Relaxed structures from a DFT study of interstitial B in Ga7AlAs8 (F-43m)

They can include metastable forms and reference structures, such as a clean host or a free molecule. Learned potentials proposed many of the starting structures, and made any amorphous part.

A periodic cell (Al4As32BGa28, charge +1), relaxed in HSE06:
65
Lattice="0 11.3396 0 -11.3396 0 0 0 0 11.3396" pbc="T T T"
Ga -8.62 2.717 0
Ga -5.684 5.658 0.005
Al -0.002 5.671 0
Al -5.666 11.336 0
Ga -0.007 0.003 0.898
As -7.103 1.395 1.406
As -9.943 4.234 1.406
As -4.238 4.25 1.401
As -7.092 7.104 1.4
As -1.395 7.124 1.393
As -4.214 9.944 1.394
As -1.543 1.58 1.724
As -9.767 9.801 1.718
Ga -5.692 2.851 2.802
Ga -8.487 5.646 2.802
Ga -2.839 5.712 2.801
Ga -5.627 8.499 2.8
Ga -8.396 0.031 2.971
Ga -11.306 2.944 2.974
Ga -0.021 8.413 2.951
Ga -2.926 11.317 2.953
As -7.081 4.257 4.248
As -9.902 1.435 4.298
As -4.333 1.439 4.28
As -1.445 4.336 4.283
As -9.899 7.006 4.279
As -4.26 7.079 4.251
As -7.003 9.893 4.282
As -1.436 9.902 4.287
Ga -2.881 2.879 5.628
Ga -8.458 8.456 5.628
Ga -8.483 2.855 5.69
Al -5.672 5.666 5.676
Ga -0.006 5.666 5.709
Ga -2.856 8.482 5.683
Ga -5.673 11.332 5.709
Al -0.003 11.336 5.652
As -1.442 1.456 6.991
As -9.881 9.897 6.989
As -7.058 1.44 7.096
As -9.898 4.281 7.097
As -4.267 4.261 7.104
As -7.076 7.071 7.104
As -1.442 7.051 7.089
As -4.287 9.896 7.089
Ga -2.897 0.073 8.363
Ga -0.06 2.884 8.392
Ga -11.264 8.44 8.361
Ga -8.452 11.278 8.391
Ga -5.663 2.845 8.542
Ga -8.492 5.674 8.543
Ga -2.854 5.662 8.535
Ga -5.674 8.483 8.536
As -1.355 9.98 9.616
As -10.021 1.315 9.707
As -4.236 1.398 9.928
As -1.401 4.245 9.923
As -9.941 7.1 9.927
As -7.091 9.937 9.922
As -7.142 4.195 9.961
As -4.22 7.116 9.959
B -0.041 11.298 10.284
Ga -2.816 2.824 11.33
Ga -8.518 8.526 11.328
Ga -2.727 8.611 11.287

A periodic cell (Al4As32BGa28, net moment 1 μB), relaxed in HSE06 with forces of up to 0.15 eV/Å left:
65
Lattice="0 11.3396 0 -11.3396 0 0 0 0 11.3396" pbc="T T T"
Ga -11.314 0.002 0.001
Ga -5.653 5.677 0.026
Ga -2.822 8.516 0
Al -11.326 5.744 0.086
As -10.322 3.466 0.756
As -1.467 1.361 1.434
As -4.213 4.262 1.41
As -7.052 7.122 1.435
As -9.888 9.931 1.412
As -4.239 9.899 1.421
As -6.975 1.361 1.461
As -1.417 7.153 1.454
B -9.916 5.038 1.718
Ga -5.635 2.889 2.85
Ga -2.829 5.707 2.83
Ga -8.481 11.335 2.841
Ga -2.865 11.317 2.846
Ga -0.067 2.745 2.9
Ga -8.52 5.834 2.922
Ga -5.639 8.509 2.853
Ga -11.314 8.555 2.866
As -7.089 4.306 4.23
As -1.372 4.312 4.24
As -9.882 1.422 4.269
As -4.222 1.453 4.256
As -4.232 7.095 4.284
As -9.897 7.21 4.346
As -7.051 9.937 4.269
As -1.41 9.956 4.271
Al -11.325 0.021 5.686
Ga -5.633 0.029 5.665
Ga -8.46 2.867 5.662
Ga -2.776 2.856 5.66
Ga -11.284 5.708 5.688
Al -5.667 5.673 5.672
Ga -8.455 8.548 5.729
Ga -2.808 8.519 5.686
As -7.056 1.432 7.079
As -1.38 1.451 7.106
As -9.886 4.262 7.098
As -4.219 4.268 7.05
As -7.047 7.098 7.115
As -1.407 7.082 7.097
As -9.923 9.912 7.08
As -4.231 9.944 7.091
Ga -8.465 11.282 8.429
Ga -2.801 0.015 8.505
Ga -5.612 2.844 8.477
Ga -11.303 2.87 8.536
Ga -8.487 5.68 8.518
Ga -2.834 5.662 8.505
Ga -11.321 8.488 8.517
Ga -5.627 8.513 8.523
As -9.875 1.314 9.818
As -4.224 1.427 9.921
As -7.035 4.254 9.906
As -1.386 4.32 9.939
As -4.235 7.082 9.935
As -7.053 9.94 9.912
As -1.39 9.925 9.923
As -9.895 7.086 9.952
Ga -8.261 2.567 11.162
Ga -2.791 2.85 11.322
Ga -8.46 8.517 11.335
Al -5.606 11.315 11.335

A periodic cell (Al4As32BGa28, charge -1), relaxed in HSE06:
65
Lattice="0 11.3396 0 -11.3396 0 0 0 0 11.3396" pbc="T T T"
Ga -8.504 2.816 0.015
Al -0.001 5.657 0.026
Ga -2.848 8.482 0.007
Al -5.707 11.296 0.021
Ga -0.012 11.304 0.02
Ga -2.83 2.812 0.065
As -7.112 1.389 1.431
As -9.93 4.227 1.435
As -4.25 4.269 1.38
As -7.095 7.089 1.421
As -1.401 7.09 1.419
As -9.926 9.891 1.427
As -4.261 9.905 1.431
As -1.433 1.356 1.465
Ga -0.004 2.792 2.85
Ga -5.693 2.881 2.762
Ga -2.817 5.625 2.786
Ga -8.51 5.66 2.838
Ga -5.665 8.487 2.853
Ga -0.046 8.523 2.888
Ga -8.524 11.306 2.86
Ga -2.854 11.283 2.914
As -4.292 1.51 4.161
As -7.135 4.201 4.246
As -4.303 6.93 4.168
As -9.921 7.08 4.242
As -9.984 1.339 4.285
As -1.408 4.239 4.25
As -7.074 9.921 4.295
As -1.538 9.792 4.369
Ga -5.789 0.212 5.626
Ga -8.575 2.801 5.667
Ga -2.829 2.819 5.676
Ga -11.296 5.628 5.665
Al -5.722 5.61 5.662
Ga -8.511 8.481 5.685
Al -0.099 11.276 5.709
Ga -2.954 8.146 5.762
As -3.671 10.893 6.544
B -4.217 9.107 7.043
As -7.175 1.47 7.14
As -1.309 1.521 7.143
As -4.255 4.241 7.091
As -9.879 4.272 7.091
As -1.347 6.955 7.13
As -7.104 7.05 7.083
As -9.931 9.911 7.095
Ga -5.566 8.454 8.401
Ga -5.676 2.848 8.522
Ga -11.254 2.888 8.541
Ga -8.508 5.69 8.513
Ga -0.014 8.494 8.502
Ga -8.512 11.301 8.543
Ga -2.819 5.612 8.558
Ga -2.779 0.236 8.653
As -7.106 4.26 9.937
As -9.942 7.084 9.94
As -4.248 7.051 9.94
As -7.029 9.87 9.87
As -1.453 9.925 9.918
As -9.921 1.395 9.957
As -4.31 1.468 10.034
As -1.396 4.211 9.978
Ga -5.674 5.678 11.338
Ga -8.491 8.508 11.32

A periodic cell (Al4As32BGa28, charge -1, net moment 2 μB), relaxed in HSE06 with forces of up to 0.18 eV/Å left:
65
Lattice="0 11.3396 0 -11.3396 0 0 0 0 11.3396" pbc="T T T"
Ga -11.325 0.062 0.022
Al -5.603 0.216 0.027
Ga -8.516 2.886 0.044
Al -0.046 5.667 0.018
Ga -5.678 5.738 0.061
As -1.467 1.468 1.385
As -1.424 7.129 1.423
As -7.114 7.154 1.447
As -9.921 9.961 1.431
As -4.246 10.007 1.404
As -7.118 1.479 1.482
As -9.942 4.298 1.452
As -4.26 4.316 1.463
Ga -2.811 0.029 2.848
Ga -0.037 2.854 2.826
Ga -2.831 5.689 2.838
Ga -11.324 8.531 2.834
Ga -5.664 8.575 2.829
Ga -8.509 0.028 2.862
Ga -5.681 2.9 2.875
Ga -8.496 5.702 2.866
As -9.944 1.446 4.24
As -4.286 7.056 4.215
As -4.252 1.444 4.268
As -7.113 4.278 4.31
As -1.425 4.275 4.278
As -9.918 7.117 4.276
As -1.395 9.934 4.257
As -7.069 9.975 4.283
Ga -2.791 8.387 5.559
Al -11.293 0.003 5.66
Ga -5.641 0.04 5.734
Ga -8.524 2.82 5.704
Ga -2.85 2.853 5.699
Ga -11.322 5.674 5.689
Al -5.674 5.676 5.717
Ga -8.481 8.531 5.682
As -4.188 9.77 6.937
As -1.322 1.467 7.042
As -9.92 4.268 7.111
As -4.253 4.264 7.146
As -7.074 7.122 7.117
As -1.39 7.09 7.095
As -9.886 9.953 7.109
As -7.039 1.516 7.153
Ga -2.549 11.122 8.265
Ga -8.445 0.031 8.525
Ga -8.517 5.711 8.516
Ga -2.808 5.683 8.53
Ga -11.282 8.495 8.509
Ga -5.66 8.568 8.539
Ga -11.333 2.879 8.561
Ga -5.593 2.923 8.737
As -4.712 0.448 8.961
As -9.893 1.449 9.937
As -4.253 7.11 9.933
As -1.326 9.896 9.948
As -1.471 4.227 9.981
As -7.129 4.352 9.989
As -9.943 7.067 9.951
As -7.075 9.971 10.016
B -4.567 1.86 10.352
Ga -3.043 2.802 11.319
Ga -8.534 8.534 11.329
Ga -2.853 8.549 11.337

A periodic cell (Al4As32BGa28, charge +3), relaxed in DD-RSH-CAM:
65
Lattice="0 11.3396 0 -11.3396 0 0 0 0 11.3396" pbc="T T T"
Al -5.666 0.006 0.018
Ga -8.524 2.814 0.029
Ga -2.868 2.804 0.016
Ga -5.703 5.635 0.021
Al -11.332 5.67 0.016
Ga -8.53 8.468 0.015
Ga -2.812 8.524 0.006
As -7.068 1.435 1.433
As -1.402 1.424 1.408
As -9.902 4.271 1.434
As -4.256 4.257 1.425
As -7.08 7.082 1.427
As -1.443 7.071 1.43
As -9.912 9.934 1.406
As -4.265 9.891 1.43
Ga -8.512 0.027 2.819
Ga -2.866 0.037 2.789
Ga -11.309 2.826 2.82
Ga -11.3 8.473 2.789
Ga -5.661 2.864 2.875
Ga -2.835 5.627 2.867
Ga -8.471 5.676 2.877
Ga -5.709 8.501 2.869
As -1.349 9.989 4.14
As -1.388 4.242 4.236
As -7.097 9.949 4.235
As -9.897 1.44 4.263
As -4.255 1.416 4.266
As -9.921 7.082 4.265
As -6.972 4.363 4.361
As -4.455 6.88 4.373
Ga -5.69 0.001 5.65
Ga -2.842 2.878 5.62
Ga -11.334 5.647 5.65
B -5.773 5.566 5.598
Ga -8.458 8.494 5.621
Ga -2.723 8.616 5.567
Al -11.314 0.022 5.681
Ga -8.467 2.87 5.672
As -4.455 4.369 6.899
As -6.967 6.88 6.899
Al -4.353 6.984 6.935
As -7.078 1.417 7.081
As -1.448 1.436 7.06
As -9.92 4.258 7.082
As -1.442 7.098 7.074
As -9.901 9.887 7.059
As -4.237 9.897 7.076
Ga -8.536 0.014 8.476
Ga -2.807 0.013 8.523
Ga -11.322 2.799 8.478
Ga -5.716 2.859 8.512
Ga -8.478 5.62 8.513
Ga -11.324 8.527 8.521
Ga -2.764 5.616 8.589
Ga -5.719 8.575 8.589
As -9.923 1.411 9.926
As -4.272 1.421 9.897
As -9.916 7.065 9.897
As -4.263 7.074 9.925
As -1.411 9.925 9.922
As -7.107 4.23 9.956
As -1.39 4.177 9.954
As -7.158 9.949 9.954
Ga -11.336 0 11.336

A periodic cell (Al4As32BGa28, charge +2, net moment 1 μB), relaxed in DD-RSH-CAM with forces of up to 0.20 eV/Å left:
65
Lattice="0 11.3396 0 -11.3396 0 0 0 0 11.3396" pbc="T T T"
Ga -8.544 2.795 0.037
Ga -5.665 5.674 0.014
Al -0.004 5.669 0
Ga -2.766 8.572 0.019
Al -5.67 11.333 0.001
Ga -11.33 0.009 0.875
As -7.1 1.382 1.406
As -9.957 4.238 1.407
As -4.244 4.247 1.406
As -7.092 7.095 1.407
As -1.395 7.098 1.407
As -4.24 9.944 1.408
As -1.573 1.561 1.665
As -9.777 9.765 1.664
Ga -5.697 2.851 2.803
Ga -8.488 5.641 2.804
Ga -2.85 5.696 2.816
Ga -5.642 8.489 2.816
Ga -8.42 0.018 2.952
Ga -11.321 2.918 2.953
Ga -0.034 8.409 2.952
Ga -2.929 11.305 2.953
As -7.076 4.262 4.249
As -9.918 1.42 4.288
As -4.332 1.442 4.277
As -1.445 4.321 4.282
As -9.898 7.007 4.276
As -4.269 7.069 4.26
As -7.018 9.894 4.282
As -1.436 9.902 4.287
Ga -2.883 2.876 5.632
Ga -8.463 8.455 5.632
Ga -8.488 2.85 5.667
Al -5.675 5.664 5.683
Ga -0.009 5.668 5.713
Ga -2.86 8.479 5.682
Ga -5.67 11.329 5.712
Al -0.007 11.332 5.652
As -1.439 1.445 6.995
As -9.894 9.899 6.995
As -7.067 1.451 7.093
As -9.888 4.271 7.093
As -4.262 4.266 7.1
As -7.072 7.077 7.101
As -1.442 7.072 7.101
As -4.268 9.897 7.103
Ga -2.894 0.091 8.391
Ga -0.092 2.909 8.386
Ga -11.248 8.444 8.39
Ga -8.429 11.247 8.385
Ga -5.662 2.852 8.529
Ga -8.487 5.676 8.53
Ga -2.853 5.672 8.531
Ga -5.666 8.484 8.533
As -9.98 1.359 9.731
As -1.341 9.997 9.706
As -4.262 1.4 9.93
As -1.411 4.262 9.929
As -9.938 7.077 9.929
As -7.077 9.928 9.928
As -7.116 4.222 9.951
As -4.211 7.126 9.96
B -11.328 0.011 10.176
Ga -2.848 2.844 11.302
Ga -8.494 8.49 11.302

A periodic cell (Al4As32BGa28, charge +1), relaxed in DD-RSH-CAM:
65
Lattice="0 11.3396 0 -11.3396 0 0 0 0 11.3396" pbc="T T T"
Ga -8.626 2.711 0
Ga -5.685 5.657 0.002
Al -0.003 5.671 0.001
Al -5.666 11.336 0.001
Ga -0.008 0.004 0.908
As -7.1 1.394 1.401
As -9.944 4.236 1.401
As -4.238 4.251 1.397
As -7.091 7.105 1.397
As -1.393 7.125 1.387
As -4.212 9.945 1.388
As -1.55 1.588 1.725
As -9.759 9.795 1.718
Ga -5.692 2.852 2.799
Ga -8.486 5.646 2.798
Ga -2.84 5.714 2.797
Ga -5.625 8.498 2.796
Ga -8.392 0.031 2.971
Ga -11.305 2.947 2.974
Ga -0.019 8.411 2.951
Ga -2.929 11.318 2.953
As -7.078 4.26 4.248
As -9.905 1.432 4.299
As -4.338 1.44 4.28
As -1.447 4.341 4.282
As -9.898 7.001 4.279
As -4.264 7.075 4.253
As -6.999 9.891 4.281
As -1.434 9.904 4.286
Ga -2.882 2.88 5.625
Ga -8.457 8.455 5.625
Ga -8.483 2.856 5.69
Al -5.673 5.664 5.677
Ga -0.006 5.665 5.712
Ga -2.857 8.481 5.683
Ga -5.673 11.332 5.712
Al -0.004 11.335 5.652
As -1.438 1.455 6.987
As -9.882 9.901 6.985
As -7.057 1.444 7.098
As -9.894 4.282 7.099
As -4.269 4.263 7.103
As -1.446 7.05 7.09
As -7.074 7.069 7.103
As -4.288 9.892 7.091
Ga -2.897 0.073 8.362
Ga -0.058 2.884 8.393
Ga -11.264 8.44 8.359
Ga -8.453 11.28 8.393
Ga -5.663 2.847 8.546
Ga -8.49 5.674 8.547
Ga -2.856 5.662 8.539
Ga -5.674 8.48 8.54
As -1.354 9.98 9.615
As -10.023 1.312 9.713
As -4.239 1.393 9.931
As -1.397 4.248 9.925
As -9.946 7.098 9.93
As -7.088 9.941 9.925
As -7.147 4.19 9.966
As -4.218 7.118 9.965
B -0.043 11.296 10.288
Ga -2.817 2.825 11.327
Ga -8.517 8.526 11.324
Ga -2.722 8.616 11.284

A periodic cell (Al4As32BGa28, net moment 1 μB), relaxed in DD-RSH-CAM with forces of up to 0.11 eV/Å left:
65
Lattice="0 11.3396 0 -11.3396 0 0 0 0 11.3396" pbc="T T T"
Ga -11.312 0.002 0.005
Ga -5.649 5.684 0.03
Ga -8.461 8.522 0
Al -11.325 5.742 0.078
As -10.351 3.448 0.729
As -1.47 1.354 1.435
As -4.211 4.269 1.417
As -7.052 7.122 1.436
As -1.41 7.147 1.45
As -9.892 9.928 1.42
As -4.245 9.902 1.408
As -6.974 1.366 1.469
B -9.915 5.023 1.688
Ga -2.822 5.706 2.837
Ga -8.483 11.333 2.843
Ga -2.875 11.309 2.85
Ga -0.064 2.738 2.899
Ga -5.633 2.891 2.854
Ga -8.518 5.818 2.915
Ga -11.312 8.543 2.871
Ga -5.638 8.513 2.853
As -7.086 4.308 4.232
As -1.364 4.308 4.242
As -9.881 1.42 4.275
As -4.224 1.452 4.26
As -4.237 7.093 4.284
As -9.892 7.199 4.346
As -7.049 9.941 4.27
As -1.403 9.964 4.271
Al -11.323 0.024 5.688
Ga -5.629 0.027 5.672
Ga -8.463 2.871 5.666
Ga -2.777 2.859 5.658
Ga -11.294 5.715 5.693
Al -5.668 5.675 5.672
Ga -8.45 8.548 5.728
Ga -2.8 8.516 5.681
As -4.229 4.265 7.047
As -7.057 1.435 7.077
As -1.372 1.458 7.104
As -9.894 4.266 7.093
As -7.047 7.092 7.114
As -1.409 7.091 7.111
As -9.925 9.913 7.075
As -4.218 9.938 7.09
Ga -8.461 11.279 8.424
Ga -2.799 0.021 8.5
Ga -5.613 2.841 8.482
Ga -11.303 2.874 8.544
Ga -8.489 5.678 8.518
Ga -2.845 5.661 8.5
Ga -11.316 8.494 8.526
Ga -5.628 8.516 8.518
As -9.88 1.311 9.817
As -4.219 1.427 9.93
As -7.029 4.263 9.906
As -1.388 4.327 9.94
As -4.237 7.087 9.931
As -7.048 9.943 9.915
As -1.395 9.93 9.923
As -9.893 7.086 9.956
Ga -8.255 2.568 11.155
Ga -2.789 2.856 11.329
Ga -2.82 8.514 11.338
Al -5.613 11.324 11.335

A periodic cell (Al4As32BGa28, charge -1), relaxed in DD-RSH-CAM:
65
Lattice="0 11.3396 0 -11.3396 0 0 0 0 11.3396" pbc="T T T"
Ga -8.505 2.815 0.014
Al -0.002 5.657 0.028
Ga -2.849 8.482 0.007
Al -5.709 11.293 0.025
Ga -0.012 11.302 0.021
Ga -2.828 2.809 0.067
As -7.111 1.386 1.43
As -9.932 4.229 1.433
As -4.249 4.271 1.377
As -7.096 7.091 1.422
As -1.397 7.09 1.417
As -9.925 9.89 1.427
As -4.26 9.909 1.429
As -1.433 1.351 1.467
Ga -0.004 2.79 2.85
Ga -5.695 2.884 2.759
Ga -2.814 5.626 2.786
Ga -8.51 5.66 2.838
Ga -5.665 8.49 2.852
Ga -0.046 8.525 2.889
Ga -8.524 11.303 2.861
Ga -2.854 11.282 2.919
As -4.293 1.511 4.158
As -7.134 4.202 4.248
As -4.308 6.926 4.168
As -9.92 7.082 4.24
As -9.989 1.331 4.288
As -1.409 4.237 4.251
As -7.073 9.919 4.296
As -1.539 9.791 4.374
Ga -5.79 0.212 5.625
Ga -8.577 2.797 5.666
Ga -2.83 2.814 5.676
Ga -11.294 5.628 5.661
Al -5.724 5.609 5.663
Ga -8.512 8.481 5.685
Al -0.104 11.273 5.709
Ga -2.951 8.146 5.76
As -3.661 10.896 6.533
B -4.215 9.114 7.042
As -7.178 1.468 7.144
As -1.305 1.519 7.142
As -4.255 4.244 7.087
As -9.876 4.273 7.09
As -1.344 6.955 7.131
As -7.1 7.052 7.08
As -9.933 9.915 7.091
Ga -5.567 8.462 8.402
Ga -5.674 2.846 8.52
Ga -11.25 2.89 8.544
Ga -8.507 5.692 8.514
Ga -0.014 8.496 8.501
Ga -8.515 11.299 8.544
Ga -2.82 5.614 8.558
Ga -2.779 0.234 8.655
As -7.105 4.259 9.935
As -9.947 7.082 9.943
As -4.248 7.054 9.938
As -7.026 9.874 9.873
As -1.454 9.922 9.917
As -9.922 1.393 9.959
As -4.317 1.463 10.039
As -1.395 4.212 9.981
Ga -5.676 5.681 11.337
Ga -8.491 8.508 11.32

A periodic cell (Al4As32BGa28, charge -1, net moment 2 μB), relaxed in DD-RSH-CAM with forces of up to 0.14 eV/Å left:
65
Lattice="0 11.3396 0 -11.3396 0 0 0 0 11.3396" pbc="T T T"
Ga -11.323 0.064 0.022
Al -5.606 0.213 0.029
Ga -8.516 2.885 0.044
Al -0.048 5.665 0.019
Ga -5.678 5.739 0.061
As -1.468 1.468 1.382
As -9.943 4.301 1.45
As -1.423 7.129 1.42
As -7.114 7.156 1.448
As -9.922 9.962 1.431
As -4.247 10.011 1.401
As -7.116 1.477 1.48
As -4.259 4.314 1.461
Ga -2.81 0.031 2.848
Ga -0.039 2.854 2.824
Ga -2.829 5.687 2.837
Ga -11.324 8.531 2.834
Ga -5.665 8.578 2.83
Ga -8.508 0.026 2.863
Ga -5.68 2.9 2.876
Ga -8.496 5.702 2.866
As -9.948 1.443 4.24
As -4.293 7.05 4.214
As -4.254 1.443 4.267
As -7.11 4.28 4.313
As -1.424 4.274 4.279
As -9.918 7.117 4.276
As -1.391 9.938 4.26
As -7.067 9.978 4.287
Ga -2.789 8.382 5.556
Al -11.293 0.004 5.661
Ga -5.639 0.043 5.739
Ga -8.526 2.819 5.703
Ga -2.853 2.853 5.697
Ga -11.322 5.674 5.689
Al -5.675 5.675 5.719
Ga -8.481 8.532 5.682
As -4.188 9.768 6.937
As -1.317 1.472 7.039
As -9.92 4.267 7.111
As -4.255 4.266 7.144
As -7.069 7.123 7.115
As -1.389 7.091 7.097
As -9.886 9.957 7.107
As -7.038 1.52 7.154
Ga -2.545 11.123 8.262
Ga -8.442 0.032 8.524
Ga -8.515 5.711 8.514
Ga -2.808 5.683 8.53
Ga -11.281 8.498 8.51
Ga -5.659 8.571 8.541
Ga -11.331 2.881 8.564
Ga -5.593 2.922 8.735
As -4.721 0.44 8.96
As -9.891 1.449 9.935
As -4.253 7.109 9.931
As -1.471 4.228 9.985
As -7.128 4.351 9.988
As -9.947 7.061 9.954
As -1.326 9.898 9.952
As -7.074 9.974 10.02
B -4.571 1.853 10.352
Ga -3.043 2.798 11.317
Ga -8.537 8.533 11.33
Ga -2.856 8.55 11.336

A periodic cell (Al4As32BGa28, net moment 1 μB), relaxed in HSE06 with forces of up to 0.43 eV/Å left:
65
Lattice="0 11.3396 0 -11.3396 0 0 0 0 11.3396" pbc="T T T"
Ga -11.298 0.009 0.027
Al -5.653 0.015 0.022
Ga -8.469 2.84 0.014
Al -11.289 5.648 0.013
As -4.198 4.153 1.317
As -7.151 7.102 1.338
As -7.051 1.439 1.445
As -1.384 1.404 1.442
As -9.876 4.253 1.446
As -1.322 7.147 1.367
As -9.89 9.931 1.436
As -4.188 9.96 1.402
Ga -2.631 5.536 2.6
Ga -5.763 8.606 2.669
Ga -8.464 0.008 2.854
Ga -11.292 2.824 2.855
Ga -5.642 2.878 2.859
Ga -8.454 5.674 2.866
Ga -11.313 8.543 2.871
Ga -2.79 11.338 2.884
As -4.732 6.498 3.407
As -9.913 1.384 4.274
As -4.225 1.438 4.257
As -7.052 4.275 4.329
As -1.363 4.268 4.261
As -9.889 7.105 4.257
As -7.042 9.93 4.285
As -1.427 9.886 4.314
B -4.201 7.208 5.117
Ga -5.612 0.024 5.697
Ga -8.491 2.824 5.66
Ga -2.812 2.858 5.667
Ga -11.293 5.701 5.689
Ga -8.497 8.525 5.688
Al -0.003 11.327 5.69
Al -5.645 5.74 5.807
Ga -2.807 8.484 5.833
As -7.063 1.428 7.088
As -1.386 1.447 7.086
As -9.893 4.25 7.088
As -4.199 4.26 7.122
As -9.891 9.957 7.106
As -4.218 9.978 7.149
As -7.124 7.131 7.152
As -1.338 7.09 7.157
Ga -8.462 0.023 8.528
Ga -2.798 0.037 8.516
Ga -5.642 2.844 8.504
Ga -11.309 2.85 8.513
Ga -8.501 5.662 8.524
Ga -2.781 5.67 8.54
Ga -11.289 8.528 8.525
Ga -5.658 8.544 8.52
As -9.894 1.432 9.937
As -4.25 1.391 9.906
As -7.059 4.259 9.928
As -9.93 7.07 9.914
As -4.228 7.101 9.917
As -1.374 9.955 9.924
As -1.38 4.236 9.956
As -7.075 9.942 9.959
Ga -2.798 2.738 11.288
Ga -5.633 5.678 11.336
Ga -8.556 8.508 11.29
Ga -2.802 8.524 11.309

A periodic cell (Al4As32BGa28, charge +1), relaxed in DD-RSH-CAM with forces of up to 0.26 eV/Å left:
65
Lattice="0 11.3396 0 -11.3396 0 0 0 0 11.3396" pbc="T T T"
Ga -2.864 2.804 0.017
Ga -5.675 5.657 0.045
Ga -8.485 8.523 0.012
Al -5.679 11.328 0.005
Ga -0.011 11.334 0.045
As -9.884 4.229 1.311
As -1.439 7.124 1.312
As -7.07 1.4 1.431
As -1.441 1.387 1.421
As -4.282 4.227 1.422
As -7.055 7.118 1.422
As -4.267 9.937 1.432
As -9.889 9.954 1.423
Ga -11.263 2.774 2.697
Ga -8.45 5.611 2.71
Ga -2.893 5.744 2.698
Ga -0.056 8.557 2.71
Ga -8.487 0.007 2.872
Ga -5.673 2.818 2.867
Ga -5.661 8.52 2.872
Ga -2.85 11.335 2.866
As -1.33 4.337 3.948
As -9.999 7.008 4.033
As -9.947 1.421 4.263
As -4.205 1.463 4.286
As -7.097 4.269 4.25
As -4.246 7.062 4.263
As -7.131 9.876 4.295
As -1.399 9.911 4.25
B -0.005 5.664 4.624
Ga -2.708 2.961 5.622
Ga -5.668 0.002 5.672
Ga -8.522 2.854 5.657
Al -5.675 5.663 5.67
Ga -8.612 8.396 5.659
Ga -2.816 8.488 5.658
Al -0.005 11.333 5.67
Ga -0.01 5.665 6.587
As -7.093 1.43 7.068
As -1.391 1.449 7.063
As -4.219 4.279 7.063
As -7.102 7.065 7.071
As -9.943 9.906 7.071
As -4.24 9.917 7.067
As -9.765 4.114 7.396
As -1.558 7.247 7.401
Ga -2.846 0.039 8.469
Ga -5.629 2.823 8.468
Ga -5.69 8.516 8.47
Ga -8.493 11.318 8.47
Ga -0.028 2.733 8.631
Ga -2.937 5.64 8.633
Ga -8.398 5.698 8.639
Ga -11.309 8.611 8.64
As -4.272 1.397 9.926
As -7 4.221 9.948
As -7.082 9.927 9.91
As -1.447 10.009 9.949
As -9.904 1.33 9.959
As -1.439 4.229 9.966
As -9.91 7.097 9.965
As -4.34 7.104 9.959
Ga -8.456 2.786 11.294
Al -0.005 5.663 11.319
Ga -2.883 8.552 11.294

A periodic cell (Al4As32BGa28, charge +1), relaxed in r2SCAN with forces of up to 0.25 eV/Å left:
65
Lattice="0 11.3396 0 -11.3396 0 0 0 0 11.3396" pbc="T T T"
Ga -2.86 2.808 0.008
Ga -5.67 5.659 0.042
Ga -8.484 8.525 0.005
Al -5.679 11.331 0.009
Ga -0.012 11.338 0.042
As -9.875 4.221 1.319
As -1.448 7.132 1.318
As -7.076 1.404 1.437
As -1.44 1.391 1.417
As -4.278 4.23 1.415
As -7.062 7.112 1.417
As -9.898 9.947 1.416
As -4.267 9.932 1.437
Ga -11.262 2.772 2.696
Ga -8.446 5.607 2.715
Ga -2.897 5.746 2.695
Ga -0.063 8.562 2.714
Ga -8.497 0.006 2.864
Ga -5.67 2.823 2.861
Ga -5.663 8.512 2.865
Ga -2.846 11.338 2.861
As -1.332 4.338 3.937
As -9.993 7.015 4.028
As -9.937 1.43 4.26
As -4.207 1.462 4.281
As -7.098 4.257 4.255
As -4.239 7.07 4.26
As -7.13 9.879 4.28
As -1.411 9.911 4.255
B -0.002 5.666 4.609
Ga -2.709 2.958 5.626
Ga -8.51 2.844 5.671
Al -5.673 5.665 5.669
Ga -8.597 8.409 5.664
Ga -2.825 8.498 5.67
Ga -5.667 11.338 5.666
Al -0.004 11.337 5.669
Ga -0.007 5.663 6.557
As -7.079 1.42 7.082
As -1.396 1.447 7.071
As -4.222 4.272 7.069
As -7.106 7.062 7.078
As -9.946 9.901 7.076
As -4.246 9.927 7.084
As -9.779 4.122 7.392
As -1.546 7.231 7.391
Ga -2.836 0.037 8.482
Ga -5.632 2.832 8.482
Ga -5.692 8.509 8.473
Ga -8.499 11.315 8.471
Ga -0.03 2.736 8.631
Ga -2.933 5.639 8.629
Ga -8.409 5.696 8.64
Ga -11.312 8.599 8.639
As -4.269 1.399 9.921
As -7.081 9.927 9.904
As -9.905 1.335 9.958
As -7.008 4.23 9.954
As -1.441 4.229 9.964
As -9.91 7.098 9.972
As -4.332 7.104 9.958
As -1.439 9.999 9.954
Ga -8.453 2.783 11.295
Al -0.007 5.661 11.329
Ga -2.886 8.556 11.296
